DFT results

We ran r²SCAN+rVV10 on CsPbNpTe3 in P21/m and found that its on-site magnetic moment m_Np is 3.83 Bohr magnetons.
We ran r²SCAN+U on copper magnesium nickel oxide (CuMg$_{30}$NiO$_{32}$) in P4/mmm, tetragonal and found that its on-site magnetic moment m_Cu is -0.72 Bohr magnetons and its on-site magnetic moment m_Ni is 1.69 Bohr magnetons.
We ran r²SCAN on intermetallic MnFeAl in I4mm, tetragonal and found that its on-site magnetic moment m_Mn is 3.39 Bohr magnetons, its on-site magnetic moment m_Fe is 2.63 Bohr magnetons and its on-site magnetic moment m_Al is -0.12 Bohr magnetons.
When chromium rhodium bromide (CrRhBr$_{6}$) in C2, monoclinic is calculated with r²SCAN+U+rVV10, the on-site magnetic moment m_Cr is 2.89 Bohr magnetons.
We ran r²SCAN+U on Cr$_{2}$V$_{2}$OF$_{6}$ in Fd$\bar{3}$m, cubic and found that its on-site magnetic moment m_Cr is 3.40 Bohr magnetons, its on-site magnetic moment m_O is -0.09 Bohr magnetons and its on-site magnetic moment m_F is 0.02 Bohr magnetons.
We ran r²SCAN on vanadium copper antimonide (V$_{2}$CuSb$_{3}$) in P$\bar{4}$m2, tetragonal and found that its on-site magnetic moment m_V is 1.15 Bohr magnetons.
When TlPuH$_{2}$Cl$_{8}$ in P$\bar{1}$, triclinic is calculated with r²SCAN+rVV10, the on-site magnetic moment m_Pu is 3.16 Bohr magnetons.
We ran r²SCAN on intermetallic Hf$_{3}$Co$_{8}$Pd in R3m, rhombohedral and found that its on-site magnetic moment m_Pd is 0.10 Bohr magnetons.
When yttrium titanium germanide (Y$_{2}$Ti$_{3}$Ge$_{4}$) in P2$_{1}$/c, monoclinic is calculated with r²SCAN, the on-site magnetic moment m_Y is 0.08 Bohr magnetons.
We ran r²SCAN on cobalt aluminum silicide (Co$_{3}$Al$_{3}$Si) in R$\bar{3}$m, rhombohedral and found that its on-site magnetic moment m_Co is 0.51 Bohr magnetons.
When strontium platinum osmium oxide (SrPtOsO$_{6}$) in P312, trigonal is calculated with r²SCAN, the on-site magnetic moment m_Os is 0.85 Bohr magnetons.
We ran r²SCAN+rVV10 on lithium americium telluride (Li$_{3}$AmTe$_{3}$) in R$\bar{3}$, rhombohedral and found that its on-site magnetic moment m_Am is 6.24 Bohr magnetons and its on-site magnetic moment m_Te is -0.10 Bohr magnetons.
When NaAgZr2F11 in P-1 is calculated with r²SCAN, the on-site magnetic moment m_Ag is 0.62 Bohr magnetons.
When intermetallic V$_{2}$CrGa in Ama2, orthorhombic is calculated with r²SCAN, the on-site magnetic moment m_Cr is 2.44 Bohr magnetons.
We ran r²SCAN on Ag6TiF12 in R-3 and found that its on-site magnetic moment m_Ag is 0.22 Bohr magnetons.
When Zr4MnRu3 in P4/mmm is calculated with r²SCAN, the on-site magnetic moment m_Mn is 3.36 Bohr magnetons.
When Tl2Rh2USe6 in C2/m is calculated with r²SCAN+rVV10, the on-site magnetic moment m_Rh is 0.08 Bohr magnetons and the on-site magnetic moment m_U is 1.80 Bohr magnetons.
We ran r²SCAN+rVV10 on K$_{2}$NbBr$_{2}$Cl$_{4}$ in C2/m, monoclinic and found that its on-site magnetic moment m_Nb is 0.63 Bohr magnetons.
When MnFeZn2 in P4mm is calculated with r²SCAN, the on-site magnetic moment m_Mn is 3.69 Bohr magnetons and the on-site magnetic moment m_Fe is 2.89 Bohr magnetons.
When RbNaPuF6 in P-31c is calculated with r²SCAN, the on-site magnetic moment m_Pu is 3.50 Bohr magnetons.
When intermetallic ZrTiCu$_{2}$ in Fm$\bar{3}$m, cubic is calculated with r²SCAN, the on-site magnetic moment m_Zr is 0.26 Bohr magnetons, the on-site magnetic moment m_Ti is 0.92 Bohr magnetons and the on-site magnetic moment m_Cu is 0.09 Bohr magnetons.
We ran r²SCAN+rVV10 on rubidium gadolinium iodide (Rb$_{3}$GdI$_{6}$) in C2, monoclinic and found that its on-site magnetic moment m_Gd is 7.01 Bohr magnetons.
We ran r²SCAN+U on strontium plutonium oxide (Sr$_{6}$PuO$_{8}$) in Fm$\bar{3}$m, cubic and found that its on-site magnetic moment m_Pu is 3.58 Bohr magnetons.
When intermetallic Mg$_{3}$Ni$_{4}$Ga in I4/mmm, tetragonal is calculated with r²SCAN, the on-site magnetic moment m_Ni is 0.34 Bohr magnetons.